CoRhAgCu intermetallic [P1] | GGA-PBEsol | density: 10.48 g/cc | average nearest-neighbour interatomic distance: 2.514 Å | unit-cell parameter a: 4.503 Å | b: 5.269 Å | c lattice constant: 5.384 Å | Co–neighbour distance averaged over the 12 closest atoms: 2.643 Å
yttrium aluminum oxide (YAlO3) [R32] | GGA-PBE | density: 4.677 g/cc | average nearest-neighbour interatomic distance: 2.025 Å | unit-cell parameter a: 5.377 Å | c lattice constant: 13.94 Å | Y–neighbour distance averaged over the 6 closest atoms: 2.278 Å [measured: YAlO3 (perovskite, Pnma): density 5.35 g/cm³ (from unit-cell volume)]
Li4In3GaSe8 [R3m] | GGA-PBE | density: 4.234 g/cc | average nearest-neighbour interatomic distance: 2.491 Å | unit-cell parameter a: 8.367 Å | c lattice constant: 20.84 Å | In–neighbour distance averaged over the 4 closest atoms: 2.666 Å | Ga–neighbour distance averaged over the 4 closest atoms: 2.512 Å
copper aluminum gallium sulfide (Cu2AlGaS4) [I-4] | GGA-PBE | density: 3.861 g/cc | average nearest-neighbour interatomic distance: 2.296 Å | unit-cell parameter a: 5.349 Å | c lattice constant: 10.58 Å | Al–neighbour distance averaged over the 4 closest atoms: 2.284 Å | Ga–neighbour distance averaged over the 4 closest atoms: 2.318 Å
Al6As4SbP [Cm] | GGA-PBE | density: 3.531 g/cc | average nearest-neighbour interatomic distance: 2.461 Å | unit-cell parameter a: 7.070 Å | b: 12.25 Å | c lattice constant: 7.068 Å | interaxial angle β in the conventional cell: 109.4 °
Si4GeC3 [Cm] | GGA-PBEsol | density: 3.654 g/cc | average nearest-neighbour interatomic distance: 1.955 Å | unit-cell parameter a: 12.33 Å | b: 3.182 Å | c lattice constant: 5.773 Å | interaxial angle β in the conventional cell: 117.5 °
SnSi4C5 [Cm] | GGA-PBE | density: 4.203 g/cc | average nearest-neighbour interatomic distance: 1.915 Å | unit-cell parameter a: 10.59 Å | b: 3.186 Å | c lattice constant: 7.831 Å | interaxial angle β in the conventional cell: 119.4 °
Na2GeS3 [Cmc21] | r²SCAN | density: 2.395 g/cc | average nearest-neighbour interatomic distance: 2.389 Å | unit-cell parameter a: 13.15 Å | b: 7.730 Å | c lattice constant: 5.862 Å | Na–neighbour distance averaged over the 4 closest atoms: 2.812 Å [measured: Na2GeS3 (monoclinic, P21/c): density 2.6 g/cm³ (calculated from lattice parameters, X-ray)]